First-principles data

crystal  case  functional  remark  change in transition-state energy from the clean surface, with both energies relative to the gas [eV]
reaction AlH3(N(CH3)3)* → AlH3* + N(CH3)3* on Ru(0001) precovered with 1.3 hfac per nm²  1.59 nm² cell, hfac: hexafluoroacetylacetonate  RPBE//rev-vdW-DF2  the clean surface's value is doubtful; the clean surface's cell may differ in width  0.44
the reaction Mo(CH2CHCH2)Cp(CO)2* → Mo(CH2CCH2)Cp(CO)2* + H* on Mo(321) precovered with 10.8 O per nm²  1.67 nm² cell  r2SCAN+rVV10//rev-vdW-DF2  the same calculation in rev-vdW-DF2 missed its lab check on clean surfaces' barriers; the clean surface was searched harder than the layer; it binds differently on the clean surface  5.80
reaction IrCl(CO)3* + B* → Ir(CO)3* + BCl* on Ir(111) precovered with 21.3 B per nm²  1.03 nm² cell  optB88-vdW//rev-vdW-DF2  the same calculation in rev-vdW-DF2 missed its lab check on clean surfaces' barriers; the search may have missed a lower arrangement of the layer  1.69